Computed values

Q: What does r²SCAN+rVV10 give for Sc₂InGaS₆ (Cm) (+2% biaxial strain parallel to (001), zero out-of-plane strain)?
A: The directionally averaged hole effective mass (harmonic mean) is 0.748 m_0.

Task: estimate the PW91 result for a sheet of W₂SSe₃ (uniaxial strain εyy = +1%, y in-plane and ⊥ shortest lattice vector).
Answer: directionally averaged hole effective mass (harmonic mean) 0.429 m_0

Task: estimate the PBEsol result for MgZrO₃ (I4/mcm) (remark: doubtful).
Answer: directionally averaged hole effective mass (harmonic mean) 0.949 m_0

Task: estimate the mBJ result for Li₂TeO₃ (Cc) ((100) in-plane biaxial strain of -0.5%) (remark: doubtful).
Answer: directionally averaged hole effective mass (harmonic mean) 2.295 m_0

Task: estimate the GLLB-SC result for ScInSiGeO₇ (P1) (remark: doubtful).
Answer: directionally averaged hole effective mass (harmonic mean) 2.293 m_0

Task: estimate the PBEsol result for Ga3AlO6 (Cm) (+3.6% uniaxial strain along [100]) (remark: doubtful).
Answer: directionally averaged hole effective mass (harmonic mean) 3.422 m_0

Q: What does PBEsol give for Zr₃TiO₈ (Amm2) (8 GPa) (remark: doubtful)?
A: The directionally averaged hole effective mass (harmonic mean) is 1.699 m_0.

Task: estimate the PBE+D3(BJ) result for In₆Ga₂Te₃Se₅ (Pm) ((001) in-plane biaxial strain of -1%) (remark: doubtful: the gap is so narrow that the bands may be inverted).
Answer: directionally averaged hole effective mass (harmonic mean) 0.104 m_0

Q: What does LAK give for PbGeSSe (Pmc21) (-0.5% biaxial strain in the (010) plane) (remark: doubtful: it relaxed to a cell whose proportions differ from the given one's by over 8%)?
A: The directionally averaged hole effective mass (harmonic mean) is 1.335 m_0, the strain-induced change in total energy is 0.159 meV/atom and the mean in-plane stress (negative in compression) is -0.190 GPa.

Task: estimate the LDA result for orthorhombic K₃SbS₄.
Answer: directionally averaged hole effective mass (harmonic mean) 1.646 m_0

Task: estimate the LDA result for Pb₂TiSnO₆ (P4mm).
Answer: directionally averaged hole effective mass (harmonic mean) 0.629 m_0

Q: What does optB88-vdW give for GeC₃O₈ (C2)?
A: The directionally averaged hole effective mass (harmonic mean) is 2.012 m_0.